## bare monoclinic HfO2(-111), surface Hf atom (bonded to 7 O, and to F of the adsorbate; 1.5 Å below the adsorbate-free surface's top heavy atom) beside reacted F2 (split into 2 × F (on Hf)), coverage 0.76 per nm²
r2SCAN ΔSCF on r2SCAN+rVV10 geometries results
remark: its lab check passed, but had no case like this; its calibration, in a metal, may not carry over; other products may be lower; less sure for a transition metal in a compound
E_B(Hf 4f7/2) (adsorbate-free surface E_vac = 0, calibrated to one experimental line): 21.20 eV